With r2SCAN, we obtain for interstitial Mo in monoclinic HfO2 (space group P21/c) (net spin 1 μB at charge -3 and 0 μB at charge -4) (remark: one charge is never the lowest (negative U); one charge would lose its carrier to a band; the host also self-traps holes; such values missed their lab check) an emission width at 0 K (hole capture at charge -4) of 0.40 eV.
Calculations on the gold-indium pair (Au_Si–In_Si) in diamond cubic Si (space group Fd-3m) (net spin moment: 1 μB for charge +1, 2 μB for charge 0) with HSE06 (remark: the spin is unsure; such values missed their lab check) yield an emission width at 0 K (electron capture at charge +1) of 0.08 eV and an emission width at 0 K (hole capture at charge 0) of 0.05 eV.
With DD-r²SCAN, we obtain for interstitial Ag in wurtzite GaN (space group P63mc) (net spin 1 μB at charge +2 and 0 μB at charge +1) (remark: such values missed their lab check) an emission width at 0 K (electron capture at charge +2) of 0.36 eV.
With HISS, we obtain for a substitutional nickel atom in C (space group Fd-3m) (net spin moment: 0 μB for charge +2, 1 μB for charge +1) (remark: such values missed their lab check) an emission width at 0 K (electron capture at charge +2) of 0.24 eV.